Simulation summary

Ni2As [Cmc21], anion: As by r²SCAN -> reaction energy for hydrolysis to AsH₃ 0.48 eV per H₂O
Be2SnGeAs4 [I-4], anion: As by r²SCAN -> reaction energy for hydrolysis to AsH₃ -2.23 eV per H₂O